First-principles data

crystal & symmetry & system & experiment & theory & remark & result \\
\hline
NpS & Fm-3m & (001) surface, 10.8 Å film & - & DFT (r2SCAN) & - & density of states within about 0.2 eV of the Fermi level 0.973 states/eV per atom; spin polarisation near the Fermi level 52.75 %; largest spin moment on one atom 4.050 μB \\
La$_3$Pt$_2$ & R$\bar{3}$ & neutral Pt on the La site (14-fold site), supercell size: 30 atoms, chemical potential limit: La-rich & - & MACE-MPA-0 (machine-learned potential) & - & formation energy 1.42 eV \\
In7P6As & R3m & Cd substituting for In (site 2 of 7), 1 in 21 & - & DFT (r2SCAN) & - & substitution energy 1.11 eV \\
Ca$_2$Pd$_3$Au & R$\bar{3}$m & neutral interstitial H atom, 24-atom simulation cell & - & r2SCAN+rVV10+SOC & - & density of states within about 0.4 eV of the Fermi level 0.398 states/eV per atom \\
Hf6AlAs2 & P-62m & - & - & MS-B86bl & - & formation energy -0.64 eV/atom \\
Ti$_2$VB$_2$ & P4/mbm & neutral interstitial He atom, 30-atom simulation cell & - & LAK & - & density of states within about 0.4 eV of the Fermi level 0.735 states/eV per atom \\
Sr$_2$HFCl$_2$ & P$\bar{4}$m2 & substitutional Se impurity at the Cl site, 1-in-16 replacement & - & hybrid DFT (HSE06) & - & lattice constant a 4.139 Å; lattice constant c 7.014 Å; mean distance from the doped site to its 9 nearest neighbours 3.143 Å; change in volume per atom 0.903 % \\
In$_5$GaNAs$_5$ & P1 & neutral vacancy on the As sublattice (site 4 of 5), 24-atom supercell, referenced to the pure elements & - & DFT (r2SCAN) & - & formation energy 2.42 eV \\
PtNi3 & R-3m & - & - & r2SCAN+rVV10 & - & density of states within about 0.2 eV of the Fermi level 0.873 states/eV per atom; mean Fermi velocity 3.853 10⁵ m/s; spin polarisation near the Fermi level -64.20 %; largest spin moment on one atom 0.906 μB \\
SrFeO$_2$Cl & C2/m & (010) slab, 7.8 Å thick & - & DFT (r2SCAN) & not the ground state & electron affinity 3.50 eV \\
Mg$_3$CuAl$_3$Ge$_2$ & P$\bar{6}$2m & - & - & r2SCAN+SOC & - & volume 17.2 Å³/atom \\
BaAu6Ge & R-3m & (11-20) surface, 10.2 Å film & - & TM & - & density of states within about 0.2 eV of the Fermi level 0.289 states/eV per atom \\
ordered Hf$_{0.5}$Zr$_{0.5}$Ir$_2$ & F$\bar{4}$3m & - & - & HSE12s & - & volume 16.4 Å³/atom \\
Cs2PtHgBr6 & I4/mmm & (100) surface, 7.8 Å film & - & PET-OMat-S (machine-learned potential) & - & surface energy 0.07 J/m2 \\
SrNi$_4$Sn$_2$ & I4/mcm & (101) slab, 5.5 Å thick & - & hybrid DFT (HSE06) & doubtful: it includes the strain energy of another functional's geometry & surface energy 1.19 J/m2 \\
VNbCSn & P$\bar{3}$m1 & substitutional Cr impurity at the vanadium site, 1-in-8 replacement & - & DFT (r2SCAN) & doubtful & lattice constant a 3.189 Å; lattice constant c 13.44 Å; mean distance from the doped site to its 3 nearest neighbours 2.055 Å; change in volume per atom 0.346 % \\
CsNa2TaS4 & I-42m & Ca substituting for Na, 1 in 8 & - & hybrid DFT (HSE06) & - & computed widest gap near the Fermi level 3.563 eV; computed gap between filled and empty levels 0.000 eV \\
HfNb$_6$Mo$_2$ & - & film with its surfaces parallel to the (001) planes, thickness ≈ 9 Å, indices referred to the ordered cell, V substituted for the outermost Nb & - & DFT (LDA) & - & work function 3.43 eV \\
SrZn2F6 & C2/m & (010) surface, 4.0 Å film & - & DFT (r2SCAN) & - & electron affinity 2.73 eV \\
In$_2$AlTe$_4$ & I$\bar{4}$2m & substitutional Bi impurity at the In site, 1-in-8 replacement & - & DFT (LDA) & - & substitution energy 0.83 eV \\
Sc2ZrZn & - & (110) film, about 9 Å thick (on the ordered crystal's own axes), with Y for the outermost Sc & - & DFT (LDA) & - & work function 3.63 eV \\
MnFe$_2$PtNi$_2$ & Pm & substitutional Li impurity at the Ni site (next to 6 Fe, 2 Mn, 3 Ni and 1 Pt), 8.33% Li doping & - & DFT (PBEsol) & - & density of states within about 0.4 eV of the Fermi level 0.968 states/eV per atom; spin polarisation near the Fermi level -11.78 %; largest spin moment on one atom 3.220 μB \\
Cd$_6$SSe$_2$Te$_3$ & Pmm2 & neutral interstitial S, 24-atom supercell, referenced to the pure elements & - & MACE-MPA-0 (machine-learned potential) & - & formation energy 0.97 eV \\
TiMo$_3$Te$_8$ & Pmm2 & neutral vacancy on the Mo sublattice (site 3 of 3), 24-atom simulation cell & - & r2SCAN+rVV10 & - & mean outward shift of the defect site's first shell of neighbours 0.067 Å; largest shift of a host atom 0.230 Å \\
YPt2Ge2 & Cmme & As substituting for Ge (4-fold site), 1 in 12 & - & DFT (PBEsol) & - & density of states within about 0.4 eV of the Fermi level 0.508 states/eV per atom \\
Sb$_2$S$_3$ & P2$_1$/c & substitutional As impurity at the Sb site (site 1 of 2), 1-in-16 replacement & undoped Sb2S3 (Pnma): band gap 1.62 eV & TASK & - & computed widest gap near the Fermi level 2.399 eV; computed gap between filled and empty levels 2.399 eV \\
YSiTe$_3$ & - & neutral vacancy on the Si sublattice in a sheet, 40-atom simulation cell & - & DFT (r2SCAN) & - & height between the outermost atoms 3.921 Å; mean outward shift of the defect site's first shell of neighbours -0.541 Å; largest shift of a host atom 1.509 Å \\
MgBe$_2$S$_3$ & Cc & (010) slab, 5.5 Å thick & - & hybrid DFT (HSE06) & - & ionization energy 6.54 eV \\
Sr3MgAl8 & R3m & neutral Mg vacancy, 48-atom cell, from the pure elements & - & PET-OMAD-S (machine-learned potential) & - & formation energy 0.98 eV \\
Mg7CdSi4 & P-43m & - & - & PET-OMAD-S (machine-learned potential) & - & volume 21.0 Å³/atom \\
Ca4Ag3Bi8 & P-4m2 & neutral Bi-on-Ag antisite (site 2 of 3), 30-atom cell, from the pure elements & - & DFT (r2SCAN) & doubtful & formation energy 0.44 eV \\
ZrS3 & P21/m & - & optical gap 2.17 eV (monoclinic, single crystal, optical transmission) & DD-RSH-CAM & - & computed widest gap near the Fermi level 2.186 eV; computed gap between filled and empty levels 2.186 eV \\